First-principles data

We ran r2SCAN+rVV10 on the CoPt(001) (P4/mmm)/AlGa$_3$N$_4$(010) (Cm) [wurtzite (11-20)] interface (remark: this method failed a lab check: work of separation) and found that its work of separation is 2.52 J/m². We ran r2SCAN+rVV10 on Re(0001) on Al2O3(100) (β-gallia structure) and found that its spacing is 2.55 Å. We ran r2SCAN meta-GGA on W on InP(110) and found that its interface energy is 1.81 J/m². When the BaPd(111) (Cmcm)/molybdenum trioxide (100) (Pnma) interface is calculated with r2SCAN+rVV10, the shortest distance across is 2.13 Å and the interface dipole is -3.84 eV.